(CH3)3CNH2 on EtCp-precovered Ru(0001) (1.9 EtCp/nm²), in-plane cell area 1.59 nm²
functional: r2SCAN+rVV10//rev-vdW-DF2
remark: the same calculation in rev-vdW-DF2 missed its lab check on clean surfaces; the clean surface's cell may differ in width
change in adsorption energy from the clean surface (positive if weaker): 0.47 eV

NH3 adsorbed on Mo(110) precovered with 1.1 PhEt per nm², 1.75 nm² cell, PhEt: ethylbenzene
functional: RPBE//rev-vdW-DF2
remark: the same calculation in rev-vdW-DF2 missed its lab check on clean surfaces; the clean surface's cell may differ in width
change in adsorption energy from the clean surface (positive if weaker): 0.10 eV